DFT results

AlB2InN4 (P3m1, no. 156) / MACE-MPA-0 (machine-learned potential) / minimum optical phonon frequency ω_min at the Γ point (imaginary modes negative) 73.29 1/cm
FeIr2Mo (P4/mmm, no. 123), uniaxially strained by +1.2% along [001] / DFT-PBEsol / volume per atom 13 Å3/atom
Ag2Au6Mn (C2/m, no. 12) / LDA (VWN) / D(E) averaged from about 0.2 eV below to about 0.2 eV above EF 0.316 states/eV per atom / spin polarisation near the Fermi level -6.08 % / maximum site-projected spin moment 4.007 μB
Cu2NbSn4Zr (Cm, no. 8), at a pressure of 16 GPa / vdW-DF-C09 / D(E) averaged from about 0.4 eV below to about 0.4 eV above EF 0.300 states/eV per atom
ordered AlTe0.5Se0.5 (P-3m1, no. 164) / r²SCAN+D3(BJ) / calculated density 3.868 g/cm3 / mean nearest-neighbour distance 2.544 Å / unit-cell edge length a 3.911 Å / lattice parameter c 16.88 Å / Al-site bond length averaged over the 4 nearest neighbours 2.560 Å
Mg4SeTe4Zn (Cm, no. 8), (001) in-plane biaxial strain of +1.5% / DFT-HSE06 / unit-cell edge length a 14.98 Å / unit-cell parameter b 4.516 Å / lattice parameter c 10.87 Å / calculated density 3.947 g/cm3 / mean nearest-neighbour distance 2.682 Å / minimum first-shell distance around Zn 2.504 Å
HgPb2Te5Zn2 (R3m, no. 160) / DFT-r2SCAN / electron effective mass 0.45 m_e
FeCoPb (P63/mmc) / DFT (LDA) / D(E) averaged from about 0.2 eV below to about 0.2 eV above EF 1.337 states/eV per atom / spin polarisation near the Fermi level -63.56 % / maximum site-projected spin moment 2.620 μB
GaO3Si (P-31m, no. 162) / DFT-PBEsol / Debye temperature (elastic) 618.5 K
InV2 (Cmcm, no. 63) / TM (remark: doubtful: the cell isn't fully relaxed) / optical reflectivity at a wavelength of 589 nm 55.71 % / refractive index at a wavelength of 589 nm 3.760 / extinction coefficient k at 589 nm 3.361 / refractive index at a wavelength of 193 nm 1.546 / extinction coefficient k at 193 nm 2.397
EuNi (Cmcm, no. 63) / PET-OMat-S (machine-learned potential) / volume per atom 22 Å3/atom
Mg3HfTi2Ag6 (Cmmm), -1% uniaxial strain along [100] / DFT-r2SCAN / net magnetization 0.3 Bohr magnetons per atom